{"formula": "antiparallel heterostructure with CdI2-type ZnBr2 as the upper layer and SnS2 as the lower layer, AbC AcB stacked", "case": "sites lettered from the bottom, anions in capitals, strained to a common lattice", "xc": "optB86b-vdW", "remark": "not checked against measurements", "vacuum-aligned VBM (upper-side vacuum) [eV]": -6.816, "CBM energy referenced to the top-surface vacuum level [eV]": -5.282}
{"formula": "PtSSe/PtSe2 heterobilayer (top/bottom) in AbC/AcB stacking, upper layer Se-Pt-S bottom to top", "case": "sites lettered from the bottom, anions in capitals, strained to a common lattice", "xc": "optB86b-vdW", "remark": "not checked against measurements", "vacuum-aligned VBM (upper-side vacuum) [eV]": -5.978, "CBM energy referenced to the top-surface vacuum level [eV]": -5.263}
{"formula": "a bilayer of GaSe-type GaInTe2 (Te-Ga-In-Te from the bottom) in AbbA BaaB stacking", "case": "sites lettered from the bottom, anions in capitals", "xc": "rev-vdW-DF2", "remark": "not checked against measurements", "vacuum-aligned VBM (upper-side vacuum) [eV]": -5.277, "CBM energy referenced to the top-surface vacuum level [eV]": -4.499}
{"formula": "bilayer of GaSe-type Ga2SSe (Se-Ga-Ga-S from the bottom) on GaSe in AbbA BaaB stacking", "case": "sites lettered from the bottom, anions in capitals, strained to a common lattice", "xc": "rev-vdW-DF2 with spin-orbit coupling", "remark": "not checked against measurements", "VB maximum position w.r.t. the vacuum above the slab (at 0.17 of the Γ→K segment) [eV]": -5.975, "fraction of the VBM probability density in layer 1 from the bottom [%]": 47, "fraction of the VBM probability density in layer 2 from the bottom [%]": 53, "vacuum-aligned CBM at the Gamma point (top-side vacuum reference) [eV]": -4.508, "CBM weight on layer 1 from the bottom [%]": 30, "CBM weight on layer 2 from the bottom [%]": 70}
{"formula": "WS2 monolayer on a polar α-In2Se3 monolayer", "case": "√7×√7 on 2×2 cells, rotated by 19°, the polar layer strained to fit, the polar layer's dipole towards WS2, which lies on its fourfold side", "xc": "HSE06 on r2SCAN+rVV10 geometries", "remark": "not checked against measurements", "valence band maximum relative to the vacuum above (at 0.82 of the way from Γ to M in the supercell's folded zone) [eV]": -5.806, "fraction of the VBM probability density in layer 1 from the bottom [%]": 100, "fraction of the VBM probability density in layer 2 from the bottom [%]": 0.00, "energy of the conduction band bottom at the supercell zone center relative to the top-side vacuum [eV]": -4.377, "CBM weight on layer 1 from the bottom [%]": 94, "CBM weight on layer 2 from the bottom [%]": 6}
{"formula": "anti-aligned CdCl2-on-ZrSe2 bilayer in the AbC AcB registry", "case": "sites lettered from the bottom, anions in capitals, strained to a common lattice", "xc": "optB86b-vdW", "remark": "not checked against measurements", "vacuum-aligned VBM (upper-side vacuum) [eV]": -5.684, "CBM energy referenced to the top-surface vacuum level [eV]": -5.218}
{"formula": "ZrSSe/SnS2 heterobilayer (top/bottom) in AbC/BaC stacking, upper layer Se-Zr-S bottom to top", "case": "sites lettered from the bottom, anions in capitals, strained to a common lattice", "xc": "DFT-LDA", "remark": "not checked against measurements", "vacuum-aligned VBM (upper-side vacuum) [eV]": -5.892, "CBM energy referenced to the top-surface vacuum level [eV]": -5.485}
{"formula": "bilayer of WSiGeN4 (N-Si-N-W-N-Ge-N from the bottom) in AbBcBbA BaAcAaB stacking", "case": "sites lettered from the bottom, anions in capitals", "xc": "optB86b-vdW", "remark": "not checked against measurements", "vacuum-aligned VBM (upper-side vacuum) [eV]": -5.670, "CBM energy referenced to the top-surface vacuum level [eV]": -4.571}
{"formula": "bilayer of boron phosphide on MoSSe (Se-Mo-S from the bottom) in AbA Ca stacking", "case": "sites lettered from the bottom, anions in capitals, strained to a common lattice", "xc": "rev-vdW-DF2", "remark": "not checked against measurements", "vacuum-aligned VBM (upper-side vacuum) [eV]": -5.355, "CBM energy referenced to the top-surface vacuum level [eV]": -4.382}
{"formula": "bilayer of PtSSe (S-Pt-Se from the bottom) in AbC BcA stacking", "case": "sites lettered from the bottom, anions in capitals", "xc": "rev-vdW-DF2", "remark": "not checked against measurements", "vacuum-aligned VBM (upper-side vacuum) [eV]": -5.178, "CBM energy referenced to the top-surface vacuum level [eV]": -4.369}
{"formula": "monolayer GaSe-type AlTe on a polar monolayer of α-In2Se3-type In2S3", "case": "1×1 on 1×1 cells, the polar layer strained to fit, the polar layer's dipole away from GaSe-type AlTe, which lies on its sixfold side", "xc": "optB86b-vdW", "remark": "not checked against measurements; rough, as the gap is nearly or fully closed", "vacuum-aligned VBM (upper-side vacuum) [eV]": -5.336, "CBM energy referenced to the top-surface vacuum level [eV]": -5.298}
{"formula": "monolayer PtSe2 on a polar monolayer of CuGaP2Se6", "case": "√3×√3 on 1×1 cells, rotated by 30°, the polar layer strained to fit, the polar layer's dipole towards PtSe2, which lies on its side with the Cu", "xc": "rev-vdW-DF2", "remark": "not checked against measurements", "vacuum-aligned VBM (upper-side vacuum) [eV]": -5.657, "CBM energy referenced to the top-surface vacuum level [eV]": -4.701}
{"formula": "bilayer of GaSe-type GaInS2 (S-In-Ga-S from the bottom) on PtSe2 in AbC BaaB stacking", "case": "sites lettered from the bottom, anions in capitals, strained to a common lattice", "xc": "r2SCAN+rVV10", "remark": "not checked against measurements", "VB maximum position w.r.t. the vacuum above the slab (at 0.24 of the Γ→K segment) [eV]": -5.501, "fraction of the VBM probability density in layer 1 from the bottom [%]": 82, "fraction of the VBM probability density in layer 2 from the bottom [%]": 18, "energy of the conduction band bottom at 0.48 of the Γ-to-M distance, measured from the vacuum level above [eV]": -3.947, "CBM weight on layer 1 from the bottom [%]": 94, "CBM weight on layer 2 from the bottom [%]": 6}
{"formula": "an α-In2Se3-type monolayer of Al2S2Se (S-Al-S-Al-Se from the bottom)", "case": "relaxed from a polar start, fourfold metal below and sixfold above", "xc": "GGA-PBEsol", "remark": "not checked against measurements", "vacuum-aligned VBM (upper-side vacuum) [eV]": -6.197, "CBM energy referenced to the top-surface vacuum level [eV]": -5.177}
{"formula": "5L MoSe2 with AbA/CaC/BcB/CaC/AbA stacking", "case": "sites lettered from the bottom, anions in capitals", "xc": "DFT-LDA", "remark": "not checked against measurements", "vacuum-aligned VBM (upper-side vacuum) [eV]": -5.256, "CBM energy referenced to the top-surface vacuum level [eV]": -4.439}
{"formula": "parallel-stacked bilayer GaSe in the AbbA BccB configuration", "case": "at +2% biaxial strain, sites lettered from the bottom, anions in capitals", "xc": "HSE06 on r2SCAN+rVV10 geometries", "remark": "not checked against measurements", "VB maximum position w.r.t. the vacuum above the slab (at 0.14 of the Γ→K segment) [eV]": -5.898, "fraction of the VBM probability density in layer 1 from the bottom [%]": 49, "fraction of the VBM probability density in layer 2 from the bottom [%]": 51, "vacuum-aligned CBM at the Gamma point (top-side vacuum reference) [eV]": -3.926, "CBM weight on layer 1 from the bottom [%]": 50, "CBM weight on layer 2 from the bottom [%]": 50}